DFT results

compound & system & theory & remark & result \\
\hline
Mo((CH3)3CN)(N(CH3)2) adsorbed on Mo(110) & - & r²SCAN+rVV10//rev-vdW-DF2 & the same calculation in rev-vdW-DF2 missed its lab check & formation energy referenced to solid Mo and gas-phase CH4, NH3 and H2 2.91 eV \\
surface-bound Ru(CH3NC(CH3)NCH2) on ruthenium (0001) & - & RPBE//rev-vdW-DF2 & the same calculation in rev-vdW-DF2 missed its lab check & formation energy referenced to solid Ru and gas-phase CH4, NH3 and H2 6.29 eV \\
O interstitial defect in amorphous Ga2O3 & site that forms a peroxide in charge state 0, with O–Ga bond lengths of 1.95 and 1.97 Å for one O and 1.91 and 2.03 Å for the other, EF at the CBM, referenced to ½O2 & r2SCAN & a learned potential made the glass; not checked against measurements, and a related check on crystals missed; one site in one model & energy required to form the defect in charge state 0 0.87 eV; energy required to form the defect in charge state -2 -2.01 eV \\
V_O near the a-SiO2/a-InGaZnO4 interface & 5.4 Å from interface 1 in a-InGaZnO4, coordinated by 2 Ga, 1 In and 1 Zn, EF at the a-InGaZnO4 VBM, chemical potential referenced to O2 molecules & HSE06 & one site in one model; not converged with the cell's size; a lower structure may be missing; not checked against measurements & formation energy of the +2 charge state -2.22 eV \\
SiI on Si-terminated MnP-type RhSi(011), axes b < a < c & - & r²SCAN+rVV10//rev-vdW-DF2 & the same calculation in rev-vdW-DF2 missed its lab check; some starts fell apart, so it may be short-lived & formation energy w.r.t. SiH4(g) + HI(g) + H2(g) -1.65 eV \\
O vacancy near the interface of a-HfO2 on ML WSe2 & a-HfO2, distance to interface 2: 5.0 Å, site coordination: 3 Hf, EF = E_VBM(ML WSe2), reference: O2 molecule & r²SCAN+rVV10 & one site in one model; the defect moves or rebonds away from this site; a lower structure may be missing; not checked against measurements & formation energy of the +2 charge state 3.44 eV \\
NiCl adsorbed on the CH-precovered (6.4 nm⁻²), Al/Ni-terminated NiAl(110) surface & surface cell area 0.94 nm² & RPBE//rev-vdW-DF2 & the same calculation in rev-vdW-DF2 missed its lab check on clean surfaces; the surface itself rearranges; the layer rearranges into a lower form than its reference & formation energy w.r.t. Ni(s) + HCl(g) + H2(g) -0.24 eV; change in E_ads with respect to the pristine surface (positive = less strongly bound) -0.02 eV \\
TiI on Si-terminated TiSi(210) (b < c < a setting) & - & RPBE//rev-vdW-DF2 & the same calculation in rev-vdW-DF2 missed its lab check & formation energy w.r.t. Ti(s) + HI(g) + H2(g) -1.14 eV \\
Al(C2H5)Cp adsorbed on Al/Ir-terminated IrAl(110) & - & r²SCAN+rVV10//rev-vdW-DF2 & the same calculation in rev-vdW-DF2 missed its lab check & formation energy w.r.t. Al(s) + CH4(g) + H2(g) 4.38 eV \\
SiH3 adsorbed on Ni-terminated δ-Ni2Si(100) (axes b < a < c) precovered with 1.9 (EtCp) per nm² & surface cell area 1.57 nm² & rev-vdW-DF2 & this method missed its lab check on clean surfaces & ΔEf [SiH4(g)/H2(g) reference] -1.03 eV \\
Rh(CH3)(PF3)2 adsorbed on Al/Rh-terminated RhAl(110) & - & optB88-vdW//rev-vdW-DF2 & the same calculation in rev-vdW-DF2 missed its lab check & formation energy referenced to solid Rh and gas-phase CH4, HF, PH3 and H2 -4.59 eV \\
W(C2H5)F3_ads on tungsten (110) & - & r²SCAN+rVV10//rev-vdW-DF2 & the same calculation in rev-vdW-DF2 missed its lab check & formation energy referenced to solid W and gas-phase CH4, HF and H2 -2.62 eV \\